Computed values

Task: estimate the HSE06 result for LiDyO₂ [Pnma] (remark: 4f levels left out).
Answer: theoretical band-gap energy 6.32 eV

Q: What does r2SCAN+rVV10 give for KPt4Ga3 [P4/mmm]?
A: The total magnetic moment per atom is 0.00 μB per atom.